First-principles data

When ordered LaTe₀.₂₅S₀.₇₅ (P6₃/mmc, #194) is calculated with r²SCAN, the bulk modulus B_0 is 76 GPa. We ran r2SCAN+rVV10 on BiDyBr₆ (R3, #146) and found that its bulk modulus B_0 is 12 GPa. When CoLa₃ (Pnma, #62) is calculated with r²SCAN, the bulk modulus B_0 is 31 GPa. When Zr₂GeTe (P6₃/mmc, #194) is calculated with r²SCAN, the bulk modulus B_0 is 103 GPa. We ran r2SCAN+rVV10 on Ba5Hf4S13 (I4/mmm) and found that its bulk modulus B_0 is 75 GPa. When AlCo₄Fe₃ (P4/mmm, #123) is calculated with r²SCAN, the bulk modulus B_0 is 203 GPa. We ran r²SCAN on CuEu₂H₆ (Fm3̄m, #225) and found that its bulk modulus B_0 is 62 GPa. When Sn₈Ge₁₅ReO₄₈ (P1, #1) is calculated with r²SCAN, the bulk modulus B_0 is 73 GPa. When Ag₂SrGeSe₄ (I222, #23) is calculated with r2SCAN+rVV10, the bulk modulus B_0 is 45 GPa. When CuGd₃O₆ (Cmc2₁, #36) is calculated with r2SCAN+U, the bulk modulus B_0 is 134 GPa. When Sn₄Cu₉Ba (I4/mcm, #140) is calculated with r²SCAN, the bulk modulus B_0 is 100 GPa. We ran r²SCAN on BeNi₂ (I4/mmm, #139) and found that its bulk modulus B_0 is 205 GPa. We ran PBEsol on Cu₃As (I4̄3d, #220) and found that its bulk modulus B_0 is 119 GPa. We ran r²SCAN on CoW₇Ta₂₄ (Fmmm, #69) and found that its bulk modulus B_0 is 221 GPa. We ran r²SCAN on Ba₈Zn₇PtC₈O₂₄F₁₆ (Pm, #6) and found that its bulk modulus B_0 is 66 GPa. When ZnMnGeO4 (P4322) is calculated with r2SCAN+U+rVV10, the bulk modulus B_0 is 178 GPa.